Computed values

Formula & Symmetry & Case & Functional & Result \\
\hline
Ti2MoGe2Si4 & C222 & (001) surface, 19.6 Å film & r2SCAN+SOC & work function 3.74 eV \\
Ge3SSeTe & P1 & neutral Te-on-Se antisite defect (Te_Se) (3-fold site), 36-atom supercell & DFT-PBEsol & theoretical widest gap near the Fermi level 0.262 eV; theoretical gap between filled and empty levels 0.262 eV \\
AgBiNi3Sn2 & Cm & - & DFT-PBEsol & volume 17.5 Å³/atom \\
Al6NiRu3 & Amm2 & neutral missing Ru atom (V_Ru) (next to 9 Al, 1 Ni and 4 Ru), 30-atom supercell & r2SCAN+SOC & density of states within about 0.4 eV of the Fermi level 0.348 states/eV per atom \\
Se4Tl4Zr & C2/m & sheet, N = 2 layers & vdW-DF & ionization potential 4.41 eV \\
(001) Si6TaV2 surface & C222 & 19.2 Å thick film & PET-OMAD-S (machine-learned potential) & surface energy 2.16 J/m2 \\
Sb2ScY & P-3m1 & - & MVS & density of states within about 0.2 eV of the Fermi level 0.134 states/eV per atom \\
BiGeTe3 & P-31m & - & r2SCAN+D3(BJ) & bulk modulus 23 GPa \\
AgMg3Pt12 & P4/mmm & - & OFR2 & density of states within about 0.4 eV of the Fermi level 0.779 states/eV per atom \\
(100) CoNdSi3 surface & I4mm & 8.1 Å thick film & DFT-PBEsol & surface energy 1.55 J/m2 \\
V2Co2SiGe & P-4m2 & - & DFT-HSE06 & theoretical band gap 1.56 eV \\
In2MgO6V & R3 & neutral missing In atom (Va_In) (site 2 of 2), 40-atom supercell & r2SCAN+D3(BJ)-ATM & net spin moment of the cell 1 μB; largest spin moment on one atom 0.804 μB \\